Calculated properties

## bare Rh(111) surface, C atom (bonded to O and 2 C, and to Rh of the surface; C-O 1.40 Å, C-C 1.44 to 1.51 Å, C-surface Rh 2.08 Å) of intact adsorbed hexafluoroacetylacetone (enol), coverage 1.01 per nm²
RPBE ΔSCF on r2SCAN+rVV10 geometries results
remark: its lab check passed, but had no case like this
C 1s XPS peak position on a Fermi-referenced binding-energy scale calibrated with one measured line: 285.91 eV

## (2×2) phase of fcc-site O on Ir(111) at 1/4 ML coverage, O atom (in O2; bonded to O, and to 2 Ir of the surface) of reacted O3 (split into O2 (on Ir) and O (on Ir)), coverage 0.98 per nm²
r2SCAN ΔSCF on r2SCAN+rVV10 geometries results
remark: other products may be lower
O 1s XPS peak position on a Fermi-referenced binding-energy scale calibrated with one measured line: 531.22 eV